We ran PBEsol on Li2TaNbS6 in R-3 (-1% uniaxial strain along [0001]) and found that its volume is 18.4 Å³ per atom.
We ran PET-MAD-S 1.6 (machine-learned potential) on Hf2CN in R-3m, No. 166 and found that its volume is 12.1 Å³ per atom.
When Na2Sb2O3S3 in R3, No. 146 is calculated with r2SCAN, the volume is 18.7 Å³ per atom.
We ran SevenNet-0 (machine-learned potential) on Sn4Ge3C in P-43m, No. 215 (at 1.5 GPa) and found that its volume is 25.1 Å³ per atom.